Simulation summary

Within HSE06@PBE, ordered K0.5Rb0.5YCdAs2 (space group Cm) (ε_biax = +3% in the (001) plane) is found to have a computed minimum direct energy gap of 1.198 eV.